Computed values

Task: estimate the DFT (r2SCAN) result for NbAu2BaS4 (space group P2_1).
Answer: volume 24.8 Å³/atom

Q: What does DFT (r2SCAN) give for NiV2 (space group P4/nmm)?
A: The volume is 12.2 Å³/atom.

Task: estimate the DFT (r2SCAN) result for MoLa3O6 (space group P2_1/m).
Answer: volume 17.0 Å³/atom

Task: estimate the DFT (r2SCAN) result for NiMgLi2O4 (space group I4/mmm).
Answer: volume 8.2 Å³/atom

Task: estimate the DFT (r2SCAN) result for Ge2NbO6 (space group P2_1/c).
Answer: volume 10.1 Å³/atom

Task: estimate the DFT (r2SCAN) result for NbWMn2 (space group Fm-3m).
Answer: volume 13.7 Å³/atom

Q: What does DFT (r2SCAN) give for GaAuPd2O5 (space group P2/m)?
A: The volume is 11.9 Å³/atom.

Task: estimate the DFT (r2SCAN) result for RbCeHgO3 (space group P-62m).
Answer: volume 19.3 Å³/atom